According to PBEsol, RuAgCu₂ (P2/m, no. 10) has a volume of 13 Å³/atom.
According to HSE06, Fe₇Al (I4/mmm, no. 139) (+3.6% biaxial strain parallel to (001)) has a calculated band gap of 0.0 eV.
At the WC level, Tl₂CuNiCl₆ (P3̄m1, no. 164) shows a density of states within about 0.2 eV of the Fermi level of 0.416 states/eV per atom, a spin polarisation near the Fermi level of 90.02 % and a largest spin moment on one atom of 1.339 μB.
According to PET-OMat-S (machine-learned potential), Hf₃Co₄Al (R3̄m, no. 166) (cell parameters taken from Hf₃Ru₄Al) has a bulk modulus of 115 GPa.
According to PBEsol, TaCo₆Ti₅ (Cmmm, no. 65) has a net moment of 0.4 μB/atom.
According to LAK, CoPdNi2Si4 (Pm) (-3% biaxial strain in the (001) plane) has a density of states within about 0.2 eV of the Fermi level of 0.253 states/eV per atom.
According to rSCAN, Sr₂BiTaO₆ (Amm2, no. 38) has a mean electron mass of 0.90 m_e.
According to PET-OMat-S (machine-learned potential), LuHfN₂ (R3̄m, no. 166) has a volume of 12 Å³/atom.